{"formula": "rutile TiO2 with 1 Ga for Ti and 1 Sb for Ti in 8 formula units", "case": "lowest arrangement found, stress-free, space group Imm2", "xc": "r2SCAN+rVV10", "remark": "not checked against measurements", "oxygen character of the valence-band-edge states": 0.99, "normalised weight w_Ti at the conduction band edge": 0.75, "normalised weight w_O at the conduction band edge": 0.13, "normalised weight w_Ga at the conduction band edge": 0.06, "normalised weight w_Sb at the conduction band edge": 0.06}
{"formula": "perovskite BaTiO3 with 6 Ti replaced by Sn in a supercell of 8 formula units", "case": "SG P4mm, 1 SQS cell, unstressed", "xc": "r2SCAN+rVV10", "remark": "not checked against measurements", "oxygen character of the valence-band-edge states": 0.99, "normalised weight w_Sn at the conduction band edge": 0.52, "normalised weight w_O at the conduction band edge": 0.37, "normalised weight w_Ti at the conduction band edge": 0.11}
{"formula": "yttrium-doped TiO2 anatase with interstitial hydrogen (1 Y in place of Ti and 1 H_int in 8 formula units)", "case": "space group P1, fully optimized lattice, most stable atomic arrangement found", "xc": "r2SCAN+rVV10", "remark": "not checked against measurements", "oxygen character of the valence-band-edge states": 0.96, "normalised weight w_Ti at the conduction band edge": 0.97}
{"formula": "perovskite SrTiO3 with 4 Ca for Sr in 8 formula units", "case": "one quasi-random cell, (001) film clamped to the lattice of SrVO3, space group Pm", "xc": "r2SCAN+rVV10", "remark": "not checked against measurements; for one orientation of the dopants", "oxygen character of the valence-band-edge states": 0.97, "normalised weight w_Ti at the conduction band edge": 0.94}
{"formula": "rutile TiO2 with 1 Al for Ti and 1 interstitial H in 8 formula units", "case": "lowest arrangement found, (001) film at +2% biaxial strain, space group P1", "xc": "r2SCAN+rVV10", "remark": "not checked against measurements", "oxygen character of the valence-band-edge states": 0.95, "titanium character of the valence-band-edge states": 0.05, "normalised weight w_Ti at the conduction band edge": 0.92, "normalised weight w_O at the conduction band edge": 0.07}
{"formula": "Ruddlesden-Popper Sr3Ti2O7", "case": "(001) film at -1% biaxial strain, space group I4/mmm", "xc": "r2SCAN+rVV10", "remark": "not checked against measurements", "oxygen character of the valence-band-edge states": 0.98, "normalised weight w_Ti at the conduction band edge": 0.94}
{"formula": "rock-salt MgO with 1 Be for Mg in 16 formula units", "case": "(001) film clamped to the lattice of VN, space group Cm", "xc": "r2SCAN+rVV10", "remark": "not checked against measurements", "oxygen character of the valence-band-edge states": 0.98, "normalised weight w_O at the conduction band edge": 0.50, "normalised weight w_Mg at the conduction band edge": 0.43, "normalised weight w_Be at the conduction band edge": 0.07}
{"formula": "perovskite LaLuO3", "case": "(001) film at +2% biaxial strain, space group P21/m", "xc": "r2SCAN+rVV10", "remark": "not checked against measurements; 4f levels left out", "oxygen character of the valence-band-edge states": 0.88, "lutetium character of the valence-band-edge states": 0.07, "lanthanum character of the valence-band-edge states": 0.05, "normalised weight w_La at the conduction band edge": 0.73, "normalised weight w_Lu at the conduction band edge": 0.25}
{"formula": "perovskite compound CaZrO3", "case": "pseudomorphic (110) layer, equibiaxial strain 0%, crystal symmetry P-1", "xc": "r2SCAN+rVV10", "remark": "not checked against measurements", "oxygen character of the valence-band-edge states": 0.96, "normalised weight w_Zr at the conduction band edge": 0.86, "normalised weight w_O at the conduction band edge": 0.08, "normalised weight w_Ca at the conduction band edge": 0.07}
{"formula": "TiO2 (rutile)", "case": "epitaxial (001) film fully strained on IrO2, P42/mnm phase", "xc": "r2SCAN+rVV10", "remark": "not checked against measurements", "oxygen character of the valence-band-edge states": 1, "normalised weight w_Ti at the conduction band edge": 0.97}
{"formula": "rutile TiO2 supercell (8 formula units) with 1 Zn and 1 W substituting for Ti atoms", "case": "lowest-energy configuration found, relaxed to zero stress, space group Cm", "xc": "r2SCAN+rVV10", "remark": "not checked against measurements; functionals give different space groups", "oxygen character of the valence-band-edge states": 0.98, "normalised weight w_Ti at the conduction band edge": 0.75, "normalised weight w_W at the conduction band edge": 0.17, "normalised weight w_O at the conduction band edge": 0.07}
{"formula": "Sr4Ti3O10 member of the Ruddlesden-Popper homologous series", "case": "(001) film at -2% biaxial strain, space group Cmce", "xc": "r2SCAN+rVV10", "remark": "not checked against measurements", "oxygen character of the valence-band-edge states": 0.97, "normalised weight w_Ti at the conduction band edge": 0.95}
{"formula": "perovskite SrHfO3 with 1 Sr for Hf and 1 O vacancy in 8 formula units", "case": "lowest arrangement found, stress-free, space group P1", "xc": "r2SCAN+rVV10", "remark": "not checked against measurements", "oxygen character of the valence-band-edge states": 0.89, "strontium character of the valence-band-edge states": 0.07, "hafnium character of the valence-band-edge states": 0.05, "normalised weight w_Sr at the conduction band edge": 0.44, "normalised weight w_Hf at the conduction band edge": 0.31, "normalised weight w_O at the conduction band edge": 0.25}
{"formula": "perovskite SrTiO3 with 1 La for Sr and 1 Al for Ti in 4 formula units", "case": "lowest arrangement found, (110) film clamped to the lattice of SrRuO3, space group P1", "xc": "r2SCAN+rVV10", "remark": "not checked against measurements; for one orientation of the dopants; its symmetry isn't settled", "oxygen character of the valence-band-edge states": 0.97, "normalised weight w_Ti at the conduction band edge": 0.96}
{"formula": "TiO2 (rutile)", "case": "pseudomorphic (110) layer, equibiaxial strain 0%, crystal symmetry P42/mnm", "xc": "r2SCAN+rVV10", "remark": "not checked against measurements", "oxygen character of the valence-band-edge states": 0.97, "normalised weight w_Ti at the conduction band edge": 0.96}
{"formula": "perovskite SrTiO3 with 1 Y and 1 Nb both substituting for Ti per 8 formula units", "case": "space group P1, fully optimized lattice, most stable atomic arrangement found", "xc": "r2SCAN+rVV10", "remark": "not checked against measurements", "oxygen character of the valence-band-edge states": 0.96, "normalised weight w_Ti at the conduction band edge": 0.72, "normalised weight w_Nb at the conduction band edge": 0.17, "normalised weight w_O at the conduction band edge": 0.09}
{"formula": "TiO2 (rutile)", "case": "(110) film strained 25% of the way to the lattice of WO2, space group Imma", "xc": "r2SCAN+rVV10", "remark": "not checked against measurements", "oxygen character of the valence-band-edge states": 0.95, "titanium character of the valence-band-edge states": 0.05, "normalised weight w_Ti at the conduction band edge": 0.96}
{"formula": "coherent rutile TiO2/ZrO2 multilayer with periodic (001) stacking", "case": "layers alternately 2 and 2 cation planes thick, unstressed cell, SG I-4", "xc": "r2SCAN+rVV10", "remark": "not checked against measurements", "oxygen character of the valence-band-edge states": 0.99, "normalised weight w_Ti at the conduction band edge": 0.84, "normalised weight w_Zr at the conduction band edge": 0.11, "normalised weight w_O at the conduction band edge": 0.05}
{"formula": "Sc-doped rutile TiO2 with 2 Sc replacing Ti and 1 O vacancy per 8 formula units", "case": "film orientation: (101), in-plane lattice: clamped to IrO2, space group: P1, configuration: lowest in energy found", "xc": "r2SCAN+rVV10", "remark": "not checked against measurements", "oxygen character of the valence-band-edge states": 0.99, "normalised weight w_Ti at the conduction band edge": 0.90, "normalised weight w_O at the conduction band edge": 0.08}